Simulation summary

Crystal; Symmetry; System; Theory; Result
CoSi (100)/V (100) stack; -; -; r²SCAN+rVV10; "ideal work of separation (W_sep) 4.89 J m⁻²; shortest interatomic distance across the interface 2.34 Å; junction contact potential 0.806 eV"
K2PtS2 (013)/trigonal GeO2 (10-10) stack; -; -; r²SCAN+rVV10; "shortest interatomic distance across the interface 1.66 Å; interface dipole potential -1.81 eV"
Cu (100)/Pb2ZrTiO6 (110) [perovskite (100)] stack; -; -; r²SCAN+rVV10; "shortest interatomic distance across the interface 2.06 Å; interface dipole potential 1.58 eV"
ScNi2 (111)/LaCu2 (0001) stack; -; -; r²SCAN+rVV10; "ideal work of separation (W_sep) 3.26 J m⁻²; shortest interatomic distance across the interface 2.37 Å; junction contact potential 0.394 eV"
tetragonal Ge2LaRu2; No. 139; -; r2SCAN; cell volume per atom 18.8 Å^3/atom
GaInO3 II; -; (10-12) surface plane; r2SCAN; surface energy 1.42 J m⁻²
Ta5N6 (0001)/W2C (010) stack, lattice match 2; -; -; r²SCAN+rVV10; "ideal work of separation (W_sep) 3.11 J m⁻²; shortest interatomic distance across the interface 2.14 Å"
FeGa4; Im-3m; double counting: fixed, kelvin: 600; r²SCAN+DMFT at 600 K with a fixed double counting; magnetic-ion contribution to the states at the poorer edge of the DMFT gap (0 if there is no gap or a wide band sets it) 0.00 %